We ran transition-state theory on optB88-vdW//r2SCAN+rVV10 on tetrakis(dimethylamido)hafnium adsorbed on a full inhibitor layer of bis(dimethylamino)dimethylsilane (bound by SiMe2(NMe2)2 + H* → SiC4H12N* + C2H7N; 1.4 per nm²) on Cu2O(100) with 5.6 bridging OH per nm² (a model of copper's native oxide) (1.43 nm² cell, gas at 10 Pa) (remark: not checked against measurements; with estimated vibrations) and found that its log10 of the fractional coverage of physisorbed or chemisorbed intact molecules in equilibrium with the gas at 250 °C, not counting reactions is -5.2.

We ran transition-state theory on r2SCAN+rVV10 on H2O adsorbed on a full inhibitor layer of pyrrole (bound by pyrrole + OH* → C4H4N* + H2O; 3.3 per nm²) on amorphous HfO2 surface with an OH density of 6.7 nm⁻² (in-plane cell area 1.19 nm², pressure of the gas 10 Pa) (remark: this method missed its lab check on layers' densities and losses; one patch of a glass that a learned potential made) and found that its log10 of the fractional coverage of physisorbed or chemisorbed intact molecules in equilibrium with the gas at 250 °C, not counting reactions is -2.1.

We ran transition-state theory on rev-vdW-DF2//r2SCAN+rVV10 on tricarbonyl(1,3-cyclohexadiene)ruthenium adsorbed on a full inhibitor layer of trimethoxy(propyl)silane (bound by Si(nPr)(OMe)3 + H* → SiC5H13O2* + CH4O; 2.8 per nm²), less one molecule per cell, on amorphous SiO2 surface with an OH density of 4.1 nm⁻² (in-plane cell area 1.45 nm², pressure of the gas 10 Pa) (remark: not checked against measurements; one patch of a glass that a learned potential made; the slab has a lower form; with estimated vibrations) and found that its log10 of the fractional coverage of physisorbed or chemisorbed intact molecules in equilibrium with the gas at 250 °C, not counting reactions is -8.6.

We ran transition-state theory on optB88-vdW//r2SCAN+rVV10 on dicarbonyl(cyclopentadienyl)(ethyl)ruthenium adsorbed on a full inhibitor layer of acetic acid (bound by AcOH + NH2* → C2H3O2* + NH3; 4.3 per nm²) on a-Si3N4 slab terminated by NH2 (4.3 nm⁻²) and NH (4.3 nm⁻²) (in-plane cell area 1.16 nm², pressure of the gas 10 Pa) (remark: not checked against measurements; one patch of a glass that a learned potential made; the slab has a lower form; with estimated vibrations) and found that its log10 of the fractional coverage of physisorbed or chemisorbed intact molecules in equilibrium with the gas at 250 °C, not counting reactions is -4.9.

We ran transition-state theory on optB88-vdW//r2SCAN+rVV10 on methoxo(methyl)bis(methylcyclopentadienyl)hafnium adsorbed on a full inhibitor layer of aniline (bound by aniline → C6H6N* + ½ H2; 5.4 per nm²) on pristine Cu(111) (in-plane cell area 1.48 nm², pressure of the gas 10 Pa) (remark: not checked against measurements; with estimated vibrations) and found that its log10 of the fractional coverage of physisorbed or chemisorbed intact molecules in equilibrium with the gas at 250 °C, not counting reactions is -7.9.

We ran transition-state theory on r2SCAN+rVV10 on Mo(C6H6)2 adsorbed on a full inhibitor layer of bis(dimethylamino)dimethylsilane (bound by SiMe2(NMe2)2 → SiC4H12N* + C2H6N*; 1.1 per nm²), less one molecule per cell, on pristine TiN(100) (in-plane cell area 1.78 nm², pressure of the gas 10 Pa) (remark: not checked against measurements; a structure isn't fully relaxed; its electronic state is in doubt; with estimated vibrations) and found that its log10 of the fractional coverage of physisorbed or chemisorbed intact molecules in equilibrium with the gas at 250 °C, not counting reactions is -3.9.

When MoO2Cl2 adsorbed on a full inhibitor layer of butylamine (bound by BuNH2 + OH* → C4H10N* + H2O; 3.6 per nm²) on amorphous Al2O3 with 7.2 OH per nm² (1.11 nm² cell, gas at 10 Pa) is calculated with transition-state theory on HSE06-D3(BJ)//r2SCAN+rVV10 (remark: not checked against measurements; one patch of a glass that a learned potential made; the slab has a lower form; with estimated vibrations), the log10 of the fractional coverage of physisorbed or chemisorbed intact molecules in equilibrium with the gas at 400 °C, not counting reactions is -5.2.

When tetrakis(dimethylamido)hafnium adsorbed on a full inhibitor layer of ethanol (bound by EtOH + OH* → C2H5O* + H2O; 3.4 per nm²) on a-MoO3 with 4.1 OH/nm² (Mo native oxide model) (in-plane cell area 1.46 nm², pressure of the gas 10 Pa) is calculated with transition-state theory on HSE06-D3(BJ)//r2SCAN+rVV10 (remark: not checked against measurements; one patch of a glass that a learned potential made; with estimated vibrations), the log10 of the fractional coverage of physisorbed or chemisorbed intact molecules in equilibrium with the gas at 250 °C, not counting reactions is -1.1.

When AlCl3 adsorbed on a full inhibitor layer of butanethiol (bound by BuSH → C4H9S* + ½ H2; 5.7 per nm²) on pristine Ru(0001) (in-plane cell area 1.57 nm², pressure of the gas 10 Pa) is calculated with transition-state theory on rev-vdW-DF2//r2SCAN+rVV10 (remark: not checked against measurements; with estimated vibrations), the log10 of the fractional coverage of physisorbed or chemisorbed intact molecules in equilibrium with the gas at 250 °C, not counting reactions is -9.6.

When TaCl5 adsorbed on a full inhibitor layer of (dimethylamino)trimethylsilane (bound by SiMe3(NMe2) → SiC5H14N* + ½ H2; 2.0 per nm²), less one molecule per cell, on bare Mo(110) (1.54 nm² cell, gas at 10 Pa) is calculated with transition-state theory on optB88-vdW//r2SCAN+rVV10 (remark: not checked against measurements; with estimated vibrations), the log10 of the fractional coverage of physisorbed or chemisorbed intact molecules in equilibrium with the gas at 400 °C, not counting reactions is 0.0.

We ran transition-state theory on r2SCAN+rVV10 on tricarbonyl(cycloheptatriene)molybdenum adsorbed on a full inhibitor layer of acetylacetone (enol) (bound by Hacac → C5H7O2* + ½ H2; 2.7 per nm²) on pristine W(110) (in-plane cell area 1.48 nm², pressure of the gas 10 Pa) (remark: not checked against measurements; with estimated vibrations) and found that its log10 of the fractional coverage of physisorbed or chemisorbed intact molecules in equilibrium with the gas at 250 °C, not counting reactions is -8.5.

When MoO2Cl2 adsorbed on a full inhibitor layer of aniline (bound by aniline → C6H6N* + H*; 4.5 per nm²) on clean C54-TiSi2(001) (in-plane cell area 1.57 nm², pressure of the gas 10 Pa) is calculated with transition-state theory on optB88-vdW//r2SCAN+rVV10 (remark: not checked against measurements; it binds more strongly between the inhibitors; rates may be too high at low temperature; the slab has a lower form; with estimated vibrations), the log10 of the fractional coverage of physisorbed or chemisorbed intact molecules in equilibrium with the gas at 400 °C, not counting reactions is -9.9.

When bis(ethylcyclopentadienyl)ruthenium adsorbed on a full inhibitor layer of acetic acid (bound by AcOH + OH* → C2H3O2* + H2O; 3.9 per nm²) on amorphous Ta2O5 surface with an OH density of 4.7 nm⁻² (in-plane cell area 1.27 nm², pressure of the gas 10 Pa) is calculated with transition-state theory on r2SCAN+rVV10 (remark: not checked against measurements; one patch of a glass that a learned potential made; the slab has a lower form; with estimated vibrations), the log10 of the fractional coverage of physisorbed or chemisorbed intact molecules in equilibrium with the gas at 250 °C, not counting reactions is -7.1.

We ran transition-state theory on HSE06-D3(BJ)//r2SCAN+rVV10 on aniline adsorbed on AlN(0001), with NH2 on three in four of the top Al atoms and NH3 on the rest (1.00 nm² cell, gas at 10 Pa) (remark: not checked against measurements; the polar slab has an unscreened field) and found that its log10 of the fractional coverage of physisorbed or chemisorbed intact molecules in equilibrium with the gas at 250 °C, not counting reactions is -7.1.

We ran transition-state theory on ωB97M-V//r2SCAN+rVV10 on HfCl4 adsorbed on a full inhibitor layer of (dimethylamino)trimethylsilane (bound by SiMe3(NMe2) + H* → SiC3H9* + C2H7N; 2.5 per nm²), less one molecule per cell, on amorphous Si2N2O with 1.7 NH2, 3.4 OH and 3.4 NH per nm² (1.18 nm² cell, gas at 10 Pa) (remark: not checked against measurements; one patch of a glass that a learned potential made; the slab has a lower form; with estimated vibrations) and found that its log10 of the fractional coverage of physisorbed or chemisorbed intact molecules in equilibrium with the gas at 250 °C, not counting reactions is -2.5.